| Crystal | Symmetry | Functional | Formation energy [eV/atom] |
|---|---|---|---|
| Au5Al | Cmmm, #65 | DFT-r2SCAN | -0.13 |
| LiTi3Nb(PO4)6 | R3, #146 | DFT-r2SCAN | -2.73 |
| Hf3Ti2Rh3 | P63/mcm, #193 | DFT-r2SCAN | -0.72 |
| Cs2HgSb4S8 | P-1, #2 | r2SCAN+rVV10 | -0.62 |
| CaMgAg2Ga2 | P-3m1 | DFT-r2SCAN | -0.31 |
| In4SnBi4 | I4/m, #87 | r2SCAN+rVV10 | 0.10 |
| HfNbN | P4/nmm, #129 | DFT-r2SCAN | -1.23 |
| VCo4Al5 | P4/mmm, #123 | DFT-r2SCAN | -0.48 |